Calculated properties

Within HSE06+BSE, Tl3ClBr2 [P-3m1, No. 164] is found to have a BSE refractive index at 589 nm of 2.566.

Within HSE06+BSE, AlBN2 [P3m1, No. 156] (shear strain of +2.25% between the [11-20] and [1-100] directions) is found to have a BSE refractive index at 589 nm of 2.283.